DFT results

With HSE06 ΔSCF on r2SCAN+rVV10 geometries, we obtain for a surface Si atom (bonded to 2 H and 2 Si; 0.1 Å above the adsorbate-free surface's top heavy atom) beside reacted F2 (split into 2 × F (on Si)) on Si(100)-(2×1) with the dangling bond of every dimer atom saturated by one H (at a coverage of 0.85/nm²) (remark: other products may be lower) a core-level Si 2p3/2 binding energy (from the vacuum level of the adsorbate-free surface, calibrated to one measured line) of 104.24 eV and a core-level Si 2p3/2 binding-energy shift (relative to the substrate's own line) of 0.33 eV.
Calculations on a Si atom (bonded to 3 C and N) of intact adsorbed SiMe3(NMe2) on dehydrated a-SiO2 surface carrying free OH groups (1.4 per nm²) alongside strained, exposed Si atoms (at a coverage of 0.69/nm²) with HSE06 ΔSCF on r2SCAN+rVV10 geometries (remark: its lab check passed, but had no case like this; one small patch, and a learned potential made the glass; the surface is metastable, as it has a lower form) yield a core-level Si 2p3/2 binding energy (from the vacuum level of the adsorbate-free surface, calibrated to one measured line) of 107.14 eV and a core-level Si 2p3/2 binding-energy shift (relative to the substrate's own line) of -1.71 eV.
With PBEsol ΔSCF on r2SCAN+rVV10 geometries, we obtain for a surface Si atom (bonded to 3 Co and 3 Si, and to F of the adsorbate; 0.1 Å below the adsorbate-free surface's top heavy atom; one of 2 alike) beside reacted XeF2 (split into Xe (with no bond to the surface) and 2 × F (on Si)) on adsorbate-free (111) surface of CoSi2 with Si/Co/Si as its top three atomic layers (at a coverage of 0.91/nm²) (remark: its lab check passed, but had no case like this; other products may be lower) a core-level Si 2p3/2 binding energy (from the Fermi level, calibrated to one measured line) of 99.91 eV and a core-level Si 2p3/2 binding-energy shift (relative to the substrate's own line) of 0.33 eV.